According to MACE-MPA-0 (machine-learned potential), Al2 Ga2 S2 Se3 [Cm] has a transverse speed of sound in a polycrystal of 1.953 km/s and an elastic Debye temperature of 235.0 K.
According to MS0, a neutral In vacancy in Pt4InP [P4/mmm] (24-atom cell, from the pure elements) (remark: doubtful: it includes the strain energy of another functional's geometry) has a formation energy of 4.03 eV.